DFT results

We ran r²SCAN+rVV10//rev-vdW-DF2 on RuO4(a) → RuO3(a) + O(a) on the Ru(0001) facet (remark: this method puts whole depositions too far uphill) and found that its reaction energy for separately adsorbed reactants and products is -1.35 eV.
When CH3N(a) → CH3(a) + N(a) on the Mo(321) facet is calculated with optB88-vdW//rev-vdW-DF2 (remark: not checked against measurements), the reaction energy for separately adsorbed reactants and products is -0.66 eV.
When the reaction O-H* + RuCp2 → O-Ru(C5H5)* + CpH (RuCp2 = bis(cyclopentadienyl)ruthenium) at a full inhibitor layer of butylphosphonic acid (bound by BuPO3H2 + OH* → PC4H10O3* + H2O; 3.4 per nm²), less one molecule per cell, on amorphous SiO2 with 4.1 OH/nm² (surface cell area 1.45 nm²) is calculated with rev-vdW-DF2//r²SCAN+rVV10 (remark: not checked against measurements; one patch of a glass that a learned potential made; the separated products may be too high; the slab has a lower form), the ΔE, separated reactants → separated products is 2.04 eV.